At the PBEsol level, rock salt BaS (Fm3̄m, no. 225) shows a lattice parameter along the a axis of 6.349 Å, a crystallographic density Dx of 4.396 g/cc, a mean distance to the closest neighbouring atom of 3.175 Å and a separation of the closest pair of atoms of 3.175 Å. In the lab, BaS (Fm-3m) shows a = 6.39 Å (rock salt) and a density of 4.3 g/cm³ (cubic, 293 K).

At the LDA level, Ni₂CeGe₂ (I4/mmm, no. 139) shows an electronic density of states near the Fermi level (within about 0.4 eV) of 1.917 states/eV per atom.